Simulation summary

bare (100)-oriented silicon surface with asymmetric dimers in a primitive (2×2) pattern, Si atom (bonded to 2 H and 2 N) of intact adsorbed SiH2(NHtBu)2, coverage 0.42 per nm² by r2SCAN on r2SCAN+rVV10 geometries (remark: at best metastable, as a reacted form is lower) -> ground-state q$_{Bader}$(Si) 2.82 e, net Bader charge of the core-ionized silicon atom, core-hole charge included 2.26 e, core-hole-induced increase in the adsorbate's Bader electron count (overestimates CT) 0.30
α-cristobalite SiO2(101) with 4.9 single silanols per nm², band of the scissor of CH2 bonded to C and N (mixed with the scissor of CH2 bonded to two C; 3 modes per cell) at the reacting site after the step O-H* + SiMe3(NC4H8) → O-SiMe2(NC4H8)* + CH4, 1.6 nm² cell by PBEsol (remark: not checked against measurements; the product may have lower forms; rough, from few k-points) -> total in-plane IR intensity per cell (both components added) 25 km/mol
the aqueous cleavage of the Si-Ge bond of SiH2(GeH3)-GeH3 (a cluster model of SiGe) by F⁻, no further explicit waters, etchant at 1 mol/L, associative path by DLPNO-CCSD(T)/CBS//B3LYP-D4 plus ωB97M-V/SMD solvation (remark: this method missed its lab check; no saddle was found, so a constrained structure stands in for it; with so few waters the separated reactants lie too high, so the etchant seems too reactive) -> Gibbs free energy of the first transition state (Si-F bond formation) relative to the separated reactants at 25 °C 23.7 kJ/mol, Gibbs free energy of TS2 (Si–Ge bond cleavage) relative to the separated reactants at 25 °C -10.7 kJ/mol
Al substitution for Ni at the (111) TB in MnP-type NiSi, substituting on the most open Ni site, one solute atom per 1.14 nm² by r2SCAN (remark: not checked against measurements) -> E$_{seg}$ vs. substitutional solute in bulk NiSi (E$_{seg}$ < 0: segregation favored) -1.13 eV
bilayer of GaSe-type GaInS2 (S-In-Ga-S from the bottom) on GaSe-type GaInS2 (S-Ga-In-S from the bottom) midway between AbbA BaaB and AbbA CbbC stacking, sites lettered from the bottom, anions in capitals by LDA (remark: not checked against measurements) -> relative energy with respect to AbbA BaaB stacking 16.34 meV per unit cell, van der Waals gap (distance between facing atomic planes) 3.026 Å
amorphous In-Ga-Zn oxide (In:Ga:Zn = 5:1:6), In atom (neighbours O at 2.04, 2.14, 2.15 and 2.23 Å; H at 1.81 Å; nearest metal Zn at 3.10 Å; 1.81 Å from the defect) at an O vacancy holding one H (charge -1; as H on metal; the missing O was bonded to 3 In and 1 Ga; nearest metals In at 2.2 Å, In at 2.6 Å, Ga at 2.7 Å, In at 2.8 Å and In at 3.3 Å) by LAK on r2SCAN geometries (remark: such values missed their lab check, which had only other elements; a learned potential made the glass; it may ionize in a larger cell; metals trap two of the electrons, and in HSE06 such forms are almost never as stable as charge +1) -> ¹¹⁵In nuclear quadrupole coupling constant (C_Q) 306 MHz, electric field gradient asymmetry parameter 0.72
amorphous Ga-Zn-O with Ga:Zn = 1:5, Zn atom (bonded to 5 O; to 4 O without the defect; 3.57 Å from the defect) at an O vacancy (charge +2; the missing O was bonded to 1 Ga and 2 Zn; nearest metals Ga at 1.8 Å, Zn at 2.1 Å, Zn at 2.5 Å, Zn at 3.2 Å and Zn at 3.6 Å) by HSE06 on r2SCAN geometries (remark: such values missed their lab check; a learned potential made the glass) -> zinc-67 quadrupolar coupling C_Q -24.5 MHz
ordered Hf$_{0.5}$Zr$_{0.5}$O$_2$ (Pc, #7), H$_\text{i}$-Al$_\text{Zr}$ associate, net spin 0 μB at charge 0 and 1 μB at charge -1 by DD-r2SCAN (remark: one charge is never the lowest (negative U); such values missed their lab check) -> vertical photoionization energy for electron emission from charge state -1 1.69 eV